Calculated properties

With PBEsol, we obtain for Pb₂PtCaO₆ [Cmmm] (+3% uniaxial strain parallel to [100]) an energy difference ΔE with respect to the unstrained lattice of 6.222 meV atom⁻¹ and a uniaxial stress (tension positive) of 4.704 GPa. Calculations on Y₂Ge₂O₇ [C2/m] ((001) biaxial strain, ε∥ = +2%, ε⊥ = 0) with PBEsol+SOC yield an energy difference ΔE with respect to the unstrained lattice of 10.05 meV atom⁻¹ and a mean in-plane stress σ∥ (positive = tensile) of 5.527 GPa. Calculations on Zn₂SSe [I4̄2d] ((110) in-plane biaxial strain of +1%) with PBEsol yield an energy difference ΔE with respect to the unstrained lattice of 1.700 meV atom⁻¹ and a mean in-plane stress σ∥ (positive = tensile) of 1.308 GPa. With r2SCAN, we obtain for TiCu₃LiTe₄ [P4̄3m] ((111) in-plane biaxial strain of +1.5%) an energy difference ΔE with respect to the unstrained lattice of 2.265 meV atom⁻¹ and a mean in-plane stress σ∥ (positive = tensile) of 0.954 GPa.